DFT results

gas-phase oxidative addition Rh(EtCp)(CO) + CH4 → RhH(EtCp)(CH3)(CO)
functional: r2SCAN-D4//ωB97X-D3(BJ)
remark: the same calculation in ωB97M-V missed its lab check on activation energies
transition-state enthalpy at 298 K (relative to the separated reactants, singlet path, step 2 of 2): -39.1 kJ/mol

zinc-blende GaP (#216), N$_{\mathrm{P}}$-Mg$_{\mathrm{Ga}}$, charge -1, C3v symmetry, local vibrational mode: the highest of 3, 2-fold degenerate
functional: r2SCAN
isotope shift of the harmonic wavenumber (¹⁵N in place of ¹⁴N at the defect's N): -16.1 cm-1

hydroxylated MgO(111), with 13.1 bridging OH per nm², band of the antisymmetric N-C stretch of CH3 bonded to N (3 modes per cell) at the reacting site after the step O-H* + Hf(NMe2)4 → O-Hf(NMe2)3* + HNMe2, 0.9 nm² supercell
functional: r2SCAN+rVV10
remark: not checked against measurements; the product may have lower forms
infrared intensity (per cell, field normal to the surface): 7.2 km/mol

hydroxylated wurtzite ZnO(0001) (5.6 bridging OH/nm²), surface Zn atom (bonded to 3 O, and to N of the adsorbate; 1.2 Å below the adsorbate-free surface's top heavy atom; one of 2 alike) beside the adsorbed product of the step O-H* + Sn(tBu)(NMe2)3 → O-Sn(tBu)(NMe2)2* + HNMe2, at a coverage of 0.92/nm²
functional: r2SCAN ΔSCF on r2SCAN+rVV10 geometries
remark: its lab check passed, but had no case like this; the slab has an unscreened polarization field; the product may have lower forms
final-state (screening) part of the Zn 2p3/2 shift (relative to the substrate's own line): -0.05 eV

InGaZnO$_{4}$ (amorphous, surface OH: 6.9 nm⁻²), band of the Si-H stretch of SiH2 bonded to N and O (the higher in wavenumber of 2 such; one mode per cell) at the reacting site before the step O-H* + O-SiH2(NEt2)* → (O)2SiH2* + HNEt2 (earlier: SiH2(NEt2)2 binds at O-H and loses NEt2 as HNEt2), 1.2 nm² supercell
functional: PBEsol
remark: not checked against measurements; one small patch, and a learned potential made the glass
infrared intensity (per cell, field normal to the surface): 1.0 km/mol

InSb (F-43m) with Ca on 3.12% of the In sites (4.5×10²⁰ cm⁻³), periodic array of neutral dopants, at the undoped r2SCAN+rVV10 lattice, no spin-orbit coupling
functional: HSE06 on r2SCAN geometries
remark: not checked against measurements
Fermi level below the valence band edge: 0.183 eV
Fermi level below the conduction band edge: 0.569 eV

polar orthorhombic (Pca21) HfO2 with Ag on 6.25% of the cation sites and compensating vacancies on 4.69% of the O sites, stress-free, one quasi-random Hf30Ag2O61 cell, single domain, axis 1 the long one and 3 along the polarization as counted from fluorite
functional: r2SCAN
remark: not checked against measurements; uncertain, as one strain is very soft
piezoelectric constant d33: -0.7 pm/V
piezoelectric constant d31: 0.4 pm/V
piezoelectric constant d32: -3.4 pm/V
piezoelectric constant d15: 2.7 pm/V
piezoelectric constant d24: 10.4 pm/V

ZrHfO$_{4}$ (#7), Y$_{\mathrm{Zr}}$-N$_{\mathrm{O}}$, polar orthorhombic phase, Hf and Zr in alternate (001) planes, charge +3, spin 1/2, on the O site with 1 Hf and 2 Zr at a mean 2.11 Å, about C1 symmetry, nucleus: O with 2 Hf at 2.06 to 2.36 Å and 2 Zr at 2.16 to 2.22 Å, 3.5 Å from the atom with the most spin
functional: PBEsol on HSE06 geometries
isotropic ¹⁷O hyperfine coupling a: -2.85 MHz
axial ¹⁷O hyperfine coupling b (A∥ = a + 2b): -1.93 MHz
net spin on the atom (in its Voronoi cell): 0.011 electrons

SiH3SiHSiH3 adsorbed on Si-terminated NbSi2(10-12) precovered with 13.7 Si per nm², 1.53 nm² cell
functional: rev-vdW-DF2
remark: the layer has a lower arrangement that the search missed
net Bader charge on the adsorbate: 0.05 e
work function change on adsorption: -0.18 eV
highest harmonic wavenumber of the adsorbate: 2150 cm-1

silicon dangling bond back-bonded to three silicon atoms near the interface of SiO$_{2}$ with Si(001) (model #3), 0.8 Å into the Si from interface 2, total charge 0, reaction: Si• + HF → Si-F + H
functional: r2SCAN+rVV10
remark: one path at one site in one model; the released atom ends up bonded, not free; the products have a lower arrangement; not checked against measurements
reverse barrier: 1.38 eV
reaction energy (final less initial state): -0.34 eV

TiC (#225), vacancy-mediated migration of Os, on the Ti sublattice, in a pair with one Ti vacancy
functional: r2SCAN
remark: this method missed its lab check; a lower path may be missing
activation energy of diffusion at a fixed vacancy concentration: 5.68 eV

Pca2₁ Hf$_{0.5}$Zr$_{0.5}$O$_{2}$ with 3.12% Sc on cation sites and 1.56% F on anion sites, cell and ions relaxed to zero stress, single Zr$_{16}$Hf$_{15}$ScO$_{63}$F SQS cell
functional: HSE06
mean static permittivity (at fixed strain): 22.4
static permittivity along the long axis a (at fixed strain): 19.5
static permittivity along b (at fixed strain): 24.1
static permittivity along the polar axis c (at fixed strain): 23.7

wurtzite GaN (P63mc), Si on Ga's site next to a vacancy of Ga, charge 0, C1 symmetry, atom: the defect's Si, with 4 N as neighbours
functional: r2SCAN
remark: the ground state's spin is unsure
single-atom (Einstein) wavenumber (stiffest axis, with all other atoms held): 609 cm-1
single-atom (Einstein) wavenumber (middle axis, with all other atoms held): 517 cm-1
single-atom (Einstein) wavenumber (softest axis, with all other atoms held): 504 cm-1

gas-phase ligand exchange Rh(C2H4)2(acac) + AlCl3 → Rh(C2H4)2Cl + Al(acac)Cl2, acac: acetylacetonate
functional: PW6B95-D3(BJ)//ωB97X-D3(BJ)
remark: not checked against measurements
reaction enthalpy at 298 K: -86.8 kJ/mol

HfB$_{2}$ (#191), Be$_{\mathrm{i}}$ defect
functional: r2SCAN
remark: not checked against measurements; may not be converged with the cell's size; it pushes an atom of B off its site
solution energy (against bulk Be): 6.44 eV

O-precovered (2.4 atoms/nm²) Si termination of tetragonal WSi$_{2}$(112) with one Cl adatom added, 1.24 nm² surface supercell
functional: RPBE//rev-vdW-DF2
remark: the same calculation in rev-vdW-DF2 missed its lab check on clean surfaces; the surface itself rearranges; the layer has a lower arrangement that the search missed
adsorption energy (negative if bound): -3.50 eV
change in adsorption energy from the clean surface (positive if weaker): -0.01 eV

wurtzite BeO (P63mc), Se on O's site
functional: DD-RSH-CAM
emission width at 300 K (electron capture at charge +1): 0.92 eV

polar orthorhombic (Pca21) Hf0.5Zr0.5O2 with Al on 6.25% of the cation sites and H on 3.12% of the anion sites, stress-free, one quasi-random Hf15Zr15Al2O62H2 cell, single domain, axis 1 the long one and 3 along the polarization as counted from fluorite
functional: LDA
remark: not checked against measurements
piezoelectric constant e33: -1.66 C/m²
piezoelectric constant e31: -1.19 C/m²
piezoelectric constant e32: -1.51 C/m²
piezoelectric constant e15: -0.19 C/m²
piezoelectric constant e24: 0.81 C/m²

interstitial H near the interface of HfSiO4 on Si(001), 0.1 Å into the Si from interface 1, the upper (001) face of Si against HfSiO4, bonded to 1 O at charge +1, bonded to 1 Si at charge -1
functional: TASK
remark: one site in one model; a metastable level in HSE06; its rebonding leaves an atom further out short of a bond; its depth differs with its charge; the same calculation in HSE06 missed its lab check
transition level above valence band of Si (0/-1): 0.10 eV

W(110) with 3.5×10¹⁴ cm⁻² Br adsorbed on the terrace, etch step *WBr4 + *Br → WBr5(g) (the W is an adatom, and takes Br from the terrace), surface unit cell of 1.13 nm²
functional: rev-vdW-DF2//r2SCAN+rVV10
remark: not checked against measurements; a higher saddle may lie on the way; other bonds change too; the open-shell product is less sure; the saddle may be that of another motion
overall barrier (largest rise from any state to a later one, desorption included): 6.74 eV

reaction Hf(CH3O)(MeCp)2(CH3)(NH)* → Hf(CH3O)(MeCp)2(CH3)* + NH* on Hf/N-terminated HfN(100)
functional: rev-vdW-DF2
remark: this method puts whole depositions too far uphill
reaction energy (each species adsorbed separately): 0.26 eV

α-cristobalite SiO2(101) with 4.9 single silanols per nm², O atom (in C9H17N2O3Ti; bonded to C and O) of the adsorbed product of the step O-Ti(C5H5)(NMe2)2* + O3 → O-Ti(NMe2)2(C5H5O3)* (earlier: TiCp(NMe2)3 binds at O-H and loses NMe2 as HNMe2), coverage 0.61 per nm²
functional: r2SCAN ΔSCF on r2SCAN+rVV10 geometries
remark: not checked against measurements; the product may have lower forms
initial-state part of the O 1s shift (relative to O bonded to O in gaseous O3): -0.77 eV

4H-SiC (P63mc), Rh on Si's site, 4H polytype, charge -1, spin 1, on the hexagonal site of Si, about Cs symmetry, nucleus: C with 3 Si at 1.83 to 1.84 Å and 1 Rh at 2.06 Å, 2.06 Å from the atom with the most spin
functional: r2SCAN on HSE06 geometries
remark: the ground state is unsure
net spin on the atom (in its Voronoi cell): 0.193 electrons

C2/m β-Ga$_{2}$O$_{3}$ with 4.17% Se-for-Ga substitution (1.6×10²¹ dopants per cm³), periodic array of neutral dopants, site beside 4 O, at the undoped r2SCAN lattice, third-lowest competing form, moved to the site beside 6 O, site symmetry m
functional: r2SCAN
remark: not checked against measurements
energy relative to the preferred form with site symmetry m: 0.44 eV
mean nearest-neighbor distance of Se: 2.059 Å
shortest nearest-neighbor distance of Se: 1.842 Å
longest nearest-neighbor distance of Se: 2.297 Å
displacement of Se from the lattice site: 0.10 Å